First-principles data

r²SCAN+rVV10 run on glassy Ge0.36As0.13Te0.23Se0.28 (remark: a learned potential made the glass) finished: material density = 4.861 g cm⁻³, Young's modulus (Y) = 23.8 GPa, ⟨CN⟩ = 2.86, avg. bond length = 2.520 Å, ΔE_f = -0.0380 eV per atom
DFT-r2SCAN run on a-Fe-Nb-Co-Si (10 at.% Nb, 6 at.% Co and 6 at.% Si, balance Fe) (remark: a learned potential made the glass) finished: material density = 7.699 g cm⁻³, ⟨CN⟩ = 12.7, avg. bond length = 2.628 Å, ΔE_f = 0.0585 eV per atom
DFT-r2SCAN run on melt-quenched amorphous Co0.55W0.15B0.3 (remark: a learned potential made the glass) finished: material density = 10.65 g cm⁻³, ⟨CN⟩ = 11.9, avg. bond length = 2.404 Å, ΔE_f = 0.0203 eV per atom
DFT-r2SCAN run on melt-quenched amorphous Ti0.55Nb0.35Co0.1 (remark: a learned potential made the glass) finished: material density = 6.378 g cm⁻³, ⟨CN⟩ = 12.6, avg. bond length = 2.903 Å, ΔE_f = 0.0817 eV per atom